Simulation summary

PBEsol on rescaled r2SCAN geometries run on Si (space group Fd-3m), (111) cleavage through a layer of substitutional As on Si sites, 3.9 As atoms/nm² (1 per 2 primitive surface cells), charge-neutral supercell, cleaved between atomic layers 2.36 Å apart (remark: not checked against measurements) finished: change in the rigid work of separation per As atom (from the pure crystal's) = -1.60 eV, peak traction (in rigid separation, estimated at r2SCAN's peak opening) = 15.8 GPa, relative change in the peak traction (from the pure crystal's, estimated at r2SCAN's peak opening) = -26.0 %
r2SCAN+rVV10 on r2SCAN geometries run on Cu (space group Fm-3m), (100) cleavage through a layer of substitutional As on Cu sites, 3.92 As atoms/nm² (1 per 4 primitive surface cells), charge-neutral supercell, cleaved between atomic layers 1.79 Å apart (remark: not checked against measurements) finished: change in the rigid work of separation per As atom (from the pure crystal's) = -1.14 eV, peak traction (in rigid separation, estimated at r2SCAN's peak opening) = 20.4 GPa, relative change in the peak traction (from the pure crystal's, estimated at r2SCAN's peak opening) = -19.1 %